Calculations on an N atom (in a molecule with no bond to the surface; bonded to 2 C; accepting an H bond from O) of intact adsorbed imidazole on α-cristobalite SiO₂ (101) with a trimethylsiloxy grafting density of 2.4 nm⁻² and a surface OH density of 2.4 nm⁻² (coverage 0.61 per nm²) with PBEsol ΔSCF on r2SCAN+rVV10 geometries (remark: its lab check passed, but had no case like this; one of several forms of this termination) yield a N 1s BE (vs. E_vac of the adsorbate-free surface, one-point calibration to experiment) of 404.00 eV.